First-principles data

A neutral vacancy on the iodine sublattice (V_I) (next to 1 Cd and 1 Hg) in CdHg₃I₈ (space group P4̄2m) (24-atom cell) was studied in LDA (remark: doubtful: a missing or small moment may come from starting with too little spin, or none), where its net spin moment of the cell equals 0.000 μB and its largest spin moment on one atom equals 0.000 μB. Ge₃Si₃P₄As₂ (space group Cm) was studied in LDA, where its hole mass (harmonic mean over directions) equals 0.303 m_e. Ta₂Se₅ (space group C2/m) was studied in MACE-MPA-0 (machine-learned potential) (remark: doubtful: it includes the strain energy of another functional's geometry), where its formation energy equals -0.6 eV per atom. Lu₂TaNbO₈ (space group P2) was studied in PBEsol, where its lattice constant a equals 5.052 Å, its lattice constant b equals 5.357 Å, its lattice constant c equals 5.230 Å, its density equals 8.872 g/cm³, its mean distance to the nearest neighbour equals 1.966 Å and its β of the conventional cell equals 96.18 °.